Ba2CuMnP4O14 (P1); r2SCAN+U; ratio of bulk to shear moduli (K/G): 2.04; longitudinal acoustic velocity: 4.89 km/s; v_t: 2.66 km/s; Debye-averaged speed of sound: 2.97 km/s; Debye temperature θ_D: 374 K; glass limit of κ_lat: 1.0 W/mK